Computed values

crystal & case & method & upper band-edge frequency ν$_{max}$ of the spin-wave spectrum at 300 K [THz] & upper band-edge frequency ν$_{max}$ of the spin-wave spectrum at 0 K [THz] & Néel temperature by the dynamics' Monte Carlo [K] \\
\hline
perovskite PdRbF$_3$ & kelvin: 300 & UppASD & 66.4 & 69.8 & 1618 \\